* hexagonal La2O3 (P-3m1), F on O's site next to Si on La's site, charge +1, spin 1/2, on the O site with 6 La at a mean 2.73 Å, about C1 symmetry, nucleus: La with 6 O at 2.33 to 2.83 Å and 1 F at 2.73 Å, with the most spin: hybrid DFT (HSE06) (remark: hardly checked against measurements for such a metal; this charge is never the stable one; the cell is far too small for this state; the orbital term is left out, and may be large; the isotropic part lacks core polarization) A_iso(¹³⁹La) 65.9 MHz, anisotropic ¹³⁹La hyperfine coupling constant b (A∥ = a + 2b) 11.8 MHz